Computed values

Sn5S9Se, 2D sheet, +2% biaxial strain in its plane / DFT-r2SCAN (remark: doubtful) / ionization potential: 6.9 eV
Cu3Au-type TiPt3 / rSCAN / Voigt-Reuss-Hill Poisson ratio ν_VRH: 0.305 / longitudinal sound speed in the polycrystalline material: 4.867 km/s / transverse elastic wave velocity in the polycrystal: 2.579 km/s / θ_D^el: 347.2 K